Compound & Symmetry & Functional & Volume at 300 K with vibrations by PBEsol [Å³ per atom] \\
\hline
TiCoB & Cmcm & PBEsol, at 300 K with vibrations & 10.38 \\